Calculated properties

Compound & Symmetry & Method & Energy of formation [eV/atom] \\
\hline
Ba3Cu2Sb4 (barium copper antimonide) & C2/m, no. 12 & r2SCAN+rVV10 & -0.78 \\
Pb4SeBr6 & Imm2, no. 44 & r2SCAN+rVV10 & -0.96 \\
CsNiRhF6 (cesium nickel rhodium fluoride) & P312, no. 149 & r2SCAN+U & -2.29 \\
Sc-Mg-Zr compound Sc4Mg5Zr & P4/mmm, no. 123 & DFT-r2SCAN & -0.01 \\
PtLi2PoO6 & Pnn2, no. 34 & DFT-r2SCAN & -1.21 \\
CoNaH2BP2O9 & P2_1/c, no. 14 & r2SCAN+U & -2.17 \\
Ba-Sr-Ca compound Ba3Sr3Ca8 & C2/m, no. 12 & DFT-r2SCAN & 0.01 \\
V-Co-Ru-Ir compound VCoRuIr & Pmmm, no. 47 & DFT-r2SCAN & -0.25 \\